Compound & Functional & Energy of the triplet relative to the singlet [kJ/mol] \\
\hline
gaseous Ru((CH3)3CNH)Cl3 & ωB97M-V//ωB97X-D3(BJ) & 36.2 \\
gaseous Co(CH3)(CO)3 & PW6B95-D3(BJ)//ωB97X-D3(BJ) & 10.5 \\